Simulation summary

r2SCAN gives Mg3BeAl8O16 (P63mc) a largest n3r of 0.59 pm/V.
r2SCAN gives wurtzite BeSe (P63mc) a largest n3r of 5.45 pm/V.